Calculated properties

According to PBEsol on r2SCAN+rVV10 geometries, a free-standing (001) film of 6 cation layers cut from polar orthorhombic (Pca21) ZrO2 (polar axis c, 1×2 cell, with 2 × (OH⁻ added on the positive face and H⁺ added on the negative face), doped with 2 Al for Zr and 1 O vacancy per 53 Å² cell, dopants in the outermost cation layer at the polarization's positive face) (remark: the same calculation in r2SCAN+rVV10 missed its lab check; includes a lasting rearrangement of the host; the doped film is only metastable with the dopants in the middle) has a ΔE<sub>seg</sub> vs. mid-slab site (< 0 if segregation is favored) of -0.556 eV per Al. According to r2SCAN on r2SCAN+rVV10 geometries, an isolated slab with 6 metal-atom layers built from bulk ferroelectric Pca21 HfO<sub>2</sub> in the (100) orientation (polar axis: c, supercell: 1×2 (51 Å²), surfaces: bare, defects per supercell: 2 Al_Hf + 1 V_O, dopant position: outermost cation layer) (remark: the same calculation in r2SCAN+rVV10 missed its lab check; the doped film is only metastable; the doped film is only metastable with the dopants in the middle) has a ΔE<sub>seg</sub> vs. mid-slab site (< 0 if segregation is favored) of -1.165 eV per Al.